First-principles data

* α-niobium(IV) oxide (space group I41/a), interstitial Na atom (Na_{i}): HSE06 (remark: a lower state may be missing; this method missed its lab check on levels) emission FWHM at 300 K for hole capture in charge state 0 0.41 eV
* AlN(10-10) with 1 ML of OH on Al and 1 ML of H on N (1 ML = one per top-layer atom of that element), Si atom (bonded to 2 H and 2 Cl, and to O of the surface) of intact adsorbed SiH2Cl2, surface coverage 1.08 nm⁻²: HSE06 ΔSCF on r2SCAN+rVV10 geometries (remark: not checked against measurements; the surface is metastable, as it has a lower form) binding-energy shift ΔE_B of the Si 2p3/2 level from that of Si bound to 2 H and 2 Cl in gaseous SiH2Cl2 -1.93 eV
* cubic diindium trioxide, Ga-Mo pair (Ga_{In}–Mo_{In}), ground-state configuration in each charge state: DD-r2SCAN (remark: its two charges lie on unlike sites or axes; not checked against measurements) (+2/+3) thermodynamic transition level above the valence band edge 1.89 eV, pressure derivative of the (+3/+2) level position above the valence-band maximum -25 meV/GPa, d[E_C − ε(+3/+2)]/dP 61 meV/GPa
* amorphous In-Ga-Zn oxide (In:Ga:Zn = 3:2:1), O atom (bonded to 4 In and 1 Zn at 2.20 to 2.40 Å), defect-free, quenched sample 3: r2SCAN with semicore states (remark: such values missed their lab check; a learned potential made the glass) C_Q (e²qQ/h) of ¹⁷O -1.72 MHz
* α-Al2O3 (space group R-3c), Ca on Al's site next to Cl on O's site, charge +1, spin 1/2, about C1 symmetry, nucleus: Al with 6 O at 1.80 to 2.04 Å, 2.01 Å from the atom with the most spin: r2SCAN on HSE06 geometries e²qQ/h of ²⁷Al 5.34 MHz, Voronoi spin population of the atom -0.006 electrons
* the reaction SiH4* → SiH3* + H* on Si-terminated CoSi2(111) precovered with 2.7 Me-amd per nm², 1.49 nm² cell, Me-amd: N,N'-dimethylacetamidinate: RPBE//rev-vdW-DF2 (remark: the layer has a lower arrangement that the search missed; counts from the reactant's rearranged layer) transition-state energy referenced to the vapour-phase reactant 1.45 eV
* pristine (001) facet of m-HfO2, surface O atom (bonded to 2 Hf, and to In of the adsorbate; level with the adsorbate-free surface's top heavy atom) beside intact adsorbed InMe3, surface coverage 0.95 nm⁻²: r2SCAN+rVV10 (remark: the surface is metastable, as it has a lower form) O-Hf bond length (min) 2.02 Å, longest O–Hf bond 2.17 Å, distance from surface O to the bonded In atom of the adsorbate 2.14 Å
* silicon oxidation by aqueous H2O2 in the cluster approximation (Si-Si bond of Si(SiH3)F2-SiH3), 1 M etchant, +2 explicit H2O, multi-step oxidation: ωB97M-V/SMD//B3LYP-D4 (remark: this method missed its lab check) Δ‡G at 25 °C (greatest increase from the reactants or any preceding local minimum) 69.5 kJ/mol, decadic logarithm of the Eyring–Polanyi rate per bond in s⁻¹ at 25 °C with etchant at 1 mol dm⁻³ 0.6, dilute-limit log k at 25 °C (k = second-order Eyring rate constant per bond in M⁻¹ s⁻¹) 0.6
* amorphous-phase Zr2Al2O7, reaction Al-O + HCl → Al-Cl + H-O of one molecule with one Al-O bond, for cleavage of one typical 2.08 Å bond between the Al under attack (bound to 5 O) and the departing O (bound to 2 Al and 2 Zr, at 91°, 94° and 109° to that bond): PBE0-D3(BJ) on r2SCAN+rVV10 geometries (remark: a learned potential made the glass; the molecule falls apart with no barrier) calculated Γ-point band gap of the product supercell 6.33 eV
* wurtzite gallium mononitride, interstitial Mo atom (Mo_{i}), +2 charge state, spin-1, near-Cs symmetry: DD-PBE0 on HSE06 geometries net spin magnetization summed over all Ga sites 0.12 electrons, net spin magnetization summed over all Mo sites 1.45 electrons, net spin magnetization summed over all N sites 0.43 electrons
* (101)-oriented α-cristobalite SiO2 with a single-silanol surface concentration of 4.9 × 10¹⁴ cm⁻², O atom (in C3H9O5Si; bonded to 2 O) of the adsorbed product of the step O-SiMe(OMe)2* + O3 → O-Si(OMe)2(OOOMe)* (earlier: SiMe(OMe)3 binds at O-H and loses OMe as MeOH), surface coverage 0.61 nm⁻²: r2SCAN ΔSCF on r2SCAN+rVV10 geometries (remark: its lab check passed, but had no case like this; the product may have lower forms) initial-state term of ΔE_B(O 1s) relative to the substrate line 3.25 eV
* Ru (space group P63/mmc), solute Mn on the (0001) surface, unreconstructed, with the B step (close-packed, with a triangular microfacet), on the vicinal (01-19) surface with terraces 10.5 Å wide on average, between A and B steps in turn, one Mn per 8.1 Å of step, with Mn attached to the step as an adatom: PBEsol atomic magnetic moment of manganese 3.5 Bohr magnetons
* NH2 on a-Si3N4 with 4.3 F and 4.3 NH per nm², undissociated, 0.86 molecules/nm²: r2SCAN+rVV10 (remark: one small patch, and a learned potential made the glass; the surface is metastable, as it has a lower form; a bond of the surface opens) shortest adsorbate–surface N–Si distance 1.71 Å, largest change in N-H bond length on adsorption -0.020 Å
* baddeleyite (zirconium(IV) oxide), C-Mg pair (C_{O}–Mg_{Zr}), ground-state configuration in each charge state: r2SCAN (remark: the supercell may bias an open shell's anisotropy; not checked against measurements) lowest principal value of the force dipole tensor at defect charge q = 0 (positive when it dilates the crystal) -4.8 eV, second-largest principal component of the elastic dipole tensor for charge state 0 (positive if the defect expands the lattice) 1.1 eV, maximum eigenvalue of the elastic dipole tensor P_ij for q = 0 (positive = expansive) 7.3 eV
* amorphous oxide with a metal composition of In:Ga:Zn = 3:1:2, O atom (neighbours Ga at 1.92 Å (which has 5 O), Zn at 2.07 Å (4 O), In at 2.12 Å (4 O), Zn at 2.25 Å (5 O); 3.31 Å from the defect) at an O vacancy (charge 0; the missing O was bonded to 3 In; nearest metals In at 1.9 Å, In at 1.9 Å, In at 2.3 Å, Zn at 3.5 Å and Zn at 3.5 Å): r2SCAN ΔSCF (remark: not checked against measurements; a learned potential made the glass) O 1s XPS binding energy shift vs. the mean over O atoms in the defect-free film 0.41 eV
* ZB gallium monoarsenide, C-Si pair (C_{As}–Si_{Ga}), charge 0, C3v symmetry, local vibrational mode: the 2nd highest of 4, 2-fold degenerate: RPBE at r2SCAN's lattice harmonic frequency calculated in the 64-atom host supercell with one k-point 528 cm-1
* gas-phase dissociative ionization e⁻ + TiCl4(thf) → TiCl3(thf)⁺ + Cl + 2 e⁻, thf: tetrahydrofuran: PBE0-D3(BJ)//ωB97X-D3(BJ) (remark: not checked against measurements) thermochemical onset at 0 K 10.03 eV
* regular (non-defect) O atom near the interface of an amorphous Al2O3 overlayer on SnO(001), 3.8 Å into the amorphous Al2O3 from interface 1, total charge +1, reaction: O-H → H on another O, sought towards the channel's middle: r2SCAN+rVV10 (remark: one path at one site in one model; not checked against measurements) ΔE‡ (forward) 0.25 eV, activation energy of the reverse reaction 2.06 eV, reaction energy (negative = exothermic) -1.82 eV
* amorphous oxide with a metal composition of In:Ga:Zn = 2:1:3, O atom (bonded to 2 In and 2 Zn; 4.00 Å from the defect) at an O vacancy with one H 2.6 Å away (charge -1; as H on metal; the missing O was bonded to 3 In and 1 Zn; the metals nearest to the vacant site are In at 1.8 Å, Zn at 2.3 Å, In at 2.3 Å, In at 2.6 Å and Zn at 2.8 Å): HSE06 on r2SCAN geometries (remark: such values missed their lab check; a learned potential made the glass; it may ionize in a larger cell; metals trap two of the electrons, and in HSE06 such forms are almost never as stable as charge +1) C_Q (e²qQ/h) of ¹⁷O 3.66 MHz
* monoclinic indium gallium zinc oxide (InGaZnO4) (space group P2/m), Li-W pair (Li_{Zn}–W_{In}), Ga and Zn ordered in rows, charge 0, spin 1, on the In site with 6 O at a mean 2.19 Å, about C1 symmetry, nucleus: In with 6 O at 2.14 to 2.23 Å, 3.33 Å from the atom with the most spin, mean of 2 alike: PBEsol on HSE06 geometries (remark: sensitive to the k-mesh) C_Q(¹¹⁵In) 149 MHz, Voronoi spin population of the atom 0.025 electrons
* Ir(CH2CHCH)(ads) → Ir(ads) + CH2CHCH(ads) on IrSi(011) (b < a < c), Si termination, Si precoverage 15.3 nm⁻², A = 1.57 nm²: harmonic transition-state theory on RPBE//rev-vdW-DF2 (remark: the surface itself rearranges; an adsorbed state may be short-lived; the layer is metastable; the barrier may be too low, as DFT didn't follow the whole path; may be too fast, as any rise to the separated fragments isn't counted) log10(k_rev/s⁻¹) at 300 °C, per site at unit coverages 4.5
* one Cl atom replacing one O atom in amorphous In-Ga-Zn oxide (In:Ga:Zn atomic ratio 10:1:1), O site, d(O–In) = 2.15, 2.15, 2.21, 2.21 Å in the pristine structure: HSE06 (remark: a learned potential made the glass; not checked against measurements; one site in one model) Fermi level, counted upwards from the conduction band minimum, at which the ion takes two electrons and parts into a neutral O vacancy and a distant ion (charge +1) -0.07 eV
* clean Al(111) surface after addition of 3.6 H/nm², recoil ejection of AlH from the surface, AlH recoiling as a unit along the outward normal, bound to the surface by 6 Al–Al bonds, its Al initially 1.61 Å below the uppermost atom, 0.83 nm² supercell at 0 K: r2SCAN pre-kick average length of its Al-Al surface bonds 2.83 Å, d(Al-H) within the group, prior to the kick 1.61 Å, initial net Bader charge of the group 0.23 e, net atomic charge from Bader analysis of the Al atom about to be kicked 0.91 e, mean Bader charge ⟨q_Al⟩ of its bonding partners before the recoil 0.05 e
* polar Pca2₁ phase of Hf0.5Zr0.5O2 with 6.25 cat.% Mg and 12.5 cat.% Ta, zero stress, single Hf13Zr13Ta4Mg2O64 SQS, single domain, axis 1 ∥ long axis, axis 3 ∥ P (fluorite reference): r2SCAN (remark: not checked against measurements) stiffness tensor element c11 321 GPa, stiffness tensor element c22 384 GPa, stiffness tensor element c33 380 GPa, stiffness tensor element c23 122 GPa, stiffness tensor element c13 85 GPa, stiffness tensor element c12 122 GPa
* single Rh atom adsorbed at an A-type, square-microfaceted step of Pt(111): r2SCAN+rVV10 (remark: this method missed its lab check on metal adatoms; functionals disagree on its spin; the slab's magnetism may be an artefact) atomic adsorption energy at the ascending step edge, relative to the free atom (negative if bound) -5.209 eV
* perovskite BaTiO3 with 1 Sr for Ba and 1 Hf for Ti in 8 formula units, one quasi-random cell, stress-free, space group R3m, pseudocubic axes a ≤ b ≤ c, single domain at 0 K and fixed strain: PBEsol (remark: the same calculation in r2SCAN+rVV10 missed its lab check; the cell is polar, so this may be a frozen ferroelectric's response) c-axis relative permittivity between −1 and +1 MV/cm 51.6, P(1 MV/cm) − P(0) along c in the stiffer sense 3.78 μC/cm2, stored energy per unit volume at 1 MV/cm applied along c in the stiffer sense 1.82 J/cm³, induced dipole moment per unit volume at 1 MV/cm along +c or −c, whichever is dielectrically softer 5.18 μC/cm2, c-axis energy storage density (ESD) at 1 MV/cm for the softer polarity 2.82 J/cm³
* SiC (space group F-43m), N on Si's site at the Si core of the 90° Shockley partial, Burgers vector 1/6⟨112⟩, line along ⟨110⟩, glide plane (111), core structure: glide set, with the double-period reconstruction, one defect per 12.3 Å of line: r2SCAN (remark: this method missed its lab check in Si; the core shifts or is rebuilt, so it depends on the defects' spacing) defect–dislocation binding energy for q = +1, positive for attraction 2.94 eV, defect–dislocation binding energy for q = 0, positive for attraction 3.48 eV
* cubic boron nitride (BN) (space group F-43m), C-C pair (C_{B}–C_{N}), charge +1, spin 1/2, about Cs symmetry, nucleus: B with 3 N at 1.55 to 1.59 Å and 1 C at 1.60 Å, 1.6 Å from the atom with the most spin, mean of 2 alike: r2SCAN on HSE06 geometries (remark: in a test radical the isotropic part was over 25% off the all-electron value) isotropic ¹¹B hyperfine coupling constant -8.65 MHz, dipolar hyperfine coupling T of ¹¹B (A∥ = a_iso + 2T) 2.20 MHz
* GaN with Si3N4 films on its polar faces, N vacancy (charge +3; 3.7 Å into the amorphous Si3N4 from the interface at the Ga face (0001) of GaN; nearest its centre are N at 1.5 Å, H at 1.6 Å and Si at 2.1 Å) in a stack: PBEsol on HSE06 geometries (remark: atoms' shifts narrowly missed their lab check; one small model of the interface; includes a wider rearrangement of the stack; a bond of the stack has broken; a lower structure may be missing) defect-induced N 1s BE shift in the initial-state approximation (one atom, 1.5 Å from the defect center) 1.11 eV, defect-induced Si 2p BE shift in the initial-state approximation (one atom, 2.1 Å from the defect center) 1.05 eV, defect-induced Si 2p BE shift in the initial-state approximation (one atom, 2.4 Å from the defect center) 1.27 eV, defect-induced N 1s BE shift in the initial-state approximation (one atom, 2.4 Å from the defect center) 1.03 eV, defect-induced Si 2p BE shift in the initial-state approximation (one atom, 2.5 Å from the defect center) 0.56 eV, defect-induced initial-state N 1s binding-energy shift for one atom 2.8 Å from the defect center (3rd highest value among 3 site types at that distance) -0.43 eV
* AlN, layered hexagonal, buckling suppressed by constraint, cation-site dopants Mg (16.7%) and Zr (16.7%), 0% biaxial strain relative to the wurtzite phase's (0001) plane, one Al32Mg8Zr8N48 SQS cell: r2SCAN+rVV10 (remark: not checked against measurements) total energy relative to the wurtzite-structure film 254.6 meV per formula unit
* the reaction H2O2* → 2 OH* on Rh(111) precovered with 1.9 (EtCp) per nm², 1.57 nm² cell: r2SCAN+rVV10//rev-vdW-DF2 (remark: the same calculation in rev-vdW-DF2 missed its lab check on clean surfaces' barriers; the slab's lower magnetic state isn't used; the clean surface's cell may differ in width; the clean surface's value is doubtful; the top lies below the separated reactants or products) ΔE_TS relative to the clean surface (gas-phase reference for both) -0.03 eV
* solid Mg(C14H29OSi2)2 (C14H29OSi2 has SMILES C[Si](C)(C)[CH-]C=C(CC1CCCO1)[Si](C)(C)C), molecular crystal, space group Pccn, 4 formula units per primitive cell: rev-vdW-DF2 density 1.074 g/cm3, shortest cell axis length 11.920 Å, intermediate unit cell dimension 15.096 Å, longest lattice parameter 19.366 Å